Rb3ClF2 [Immm, no. 71] | r²SCAN+rVV10 | mh* along a 1.1 m0 | hole effective mass along b 11 m0
Rb2BaHg2Se4 [C2/m] | r²SCAN+rVV10 | effective mass of holes in the c direction 0.61 m0 | hole effective mass along b 1.1 m0 | hole effective mass perpendicular to the bc plane 49 m0
NaBeGaCl4 [P21/m, no. 11] | DFT (r2SCAN) | hole effective mass mh* normal to the (001) plane 0.83 m0 | hole effective mass along b 1.5 m0 | mh* along a 1.8 m0
CsB3O5 [P212121] | DFT (r2SCAN) | mh* along a 9.0 m0 | effective mass of holes in the c direction 12 m0 | hole effective mass along b 14 m0
Y2GeRuO8 [C2, no. 5] | DFT (r2SCAN) | hole effective mass at 7° from the normal to the ab plane 2.5 m0 | hole effective mass along b 12 m0 | effective hole mass along a direction 7° from the a axis 14 m0
Na3Sr2SbO6 [C2/m, no. 12] | DFT (r2SCAN) | hole effective mass along b 2.9 m0 | mh* along a 3.2 m0 | hole effective mass mh* normal to the (001) plane 13 m0
Ag2AsOF5 [Imm2, no. 44] | DFT (r2SCAN) | effective mass of holes in the c direction 12 m0 | hole effective mass along b 23 m0 | mh* along a 42 m0
(NO)(IF5)(NO3) [P-1, no. 2] | r²SCAN+rVV10 | mh* (2° from b) 6.7 m0 | effective hole mass along a direction 4° from the a axis 48 m0